Computed values

Q: What does HSE06 give for the (010) surface of Nb2W2Mo (space group Fmm2) (9.0 Å film)?
A: The vacuum work function is 4.70 eV.

Q: What does r2SCAN give for the Al8Ti (110) surface (space group I4/mmm, #139) (d_slab = 12.2 Å)?
A: The vacuum work function is 4.17 eV.

Task: estimate the r2SCAN+SOC result for the AlCuPtTi (110) surface (space group F-43m, #216) (d_slab = 10.8 Å).
Answer: vacuum work function 4.39 eV

Task: estimate the HSE06 result for the (101) surface of CoAu5 (space group P4/mmm) (11.1 Å film).
Answer: vacuum work function 4.89 eV